Calculated properties

compound  symmetry  method  density of states at the Fermi level with spin-orbit coupling [per eV per atom]  E_coh (SOC) [eV per atom]
Ir2Sc3Si4  #12  r2SCAN  0.46  5.80